We ran DFT-HSE06 on tetragonal NiTa in No. 129 and found that its density of states within about 0.4 eV of the Fermi level is 0.409 states/eV per atom, its shear modulus (Hill average) is 96.94 GPa, its Young's modulus (Hill average) is 254.9 GPa, its elastic constant C11 is 315.7 GPa, its elastic constant C12 is 198.8 GPa and its elastic constant C13 is 171.7 GPa.